When Nb<sub>2</sub>CrW<sub>2</sub> [#12] is calculated with rMS-RPBEl, the density of states within about 0.4 eV of the Fermi level is 0.611 states/eV per atom.
When Co<sub>Mn</sub><sup>×</sup> in MnRuCoGa [#216] (periodic cell with 32 atoms) is calculated with r2SCAN+rVV10, the density of states within about 0.4 eV of the Fermi level is 0.838 states/eV per atom, the spin polarisation near the Fermi level is 41.92 %, the net spin moment of the cell is 28.39 μB and the largest spin moment on one atom is 3.084 μB.
When Sc<sub>3</sub>AsS<sub>2</sub> [#12] is calculated with r²SCAN, the density of states within about 0.4 eV of the Fermi level is 0.448 states/eV per atom.
When V<sub>Hf</sub><sup>×</sup> in HfGaS [#129] (periodic cell with 24 atoms) is calculated with r²SCAN, the density of states within about 0.4 eV of the Fermi level is 0.426 states/eV per atom.